DFT results

Compound	Space group	Method	Result
Pd5CoP	P4/mmm, tetragonal	r²SCAN	ρλ along the worst axis 16.9 ×10⁻¹⁶ Ω m²; spin polarization P of the electric current 31 %
Ga3VTi2	Immm, orthorhombic	r²SCAN	ρλ along the worst axis 31.8 ×10⁻¹⁶ Ω m²